Computed values

| compound | space group | case | functional | mean atomic volume [Å³/atom] |
|---|---|---|---|---|
| YScTa2O8 | P2 | +0.75% biaxial strain in the (010) plane | r2SCAN meta-GGA | 12 |
| TaNb3VN5 | Cm | -2.4% biaxial strain in the (001) plane | r2SCAN meta-GGA | 10 |